r²SCAN+rVV10+SOC run on tetragonal Ag1 Cu3 Pd2(101) (space group #123), 8.5 Å slab finished: specific surface energy = 2.02 J/m²
r²SCAN run on tetragonal Co1 Ta8(110) (space group #139), 20.3 Å slab finished: specific surface energy = 2.68 J/m²
PBEsol run on trigonal Cd1 Cl6 Cr1 Tl1(11-20) (space group #149), 6.5 Å slab finished: specific surface energy = 0.22 J/m²
PBEsol run on hexagonal Al1 Mn1 Pt1(11-20) (space group #194), 4.3 Å slab finished: specific surface energy = 1.85 J/m²